Calculated properties

compound; case; theory; nearest nonbonded approach of adsorbate F to surface Cl [Å]; largest change in S-F bond length on adsorption [Å]
adsorbed SF6 on Si(111):Cl with every surface Si site bearing one Cl; coverage 0.87 × 10¹⁴ cm⁻², molecular state; r²SCAN+rVV10; 3.33; 0.001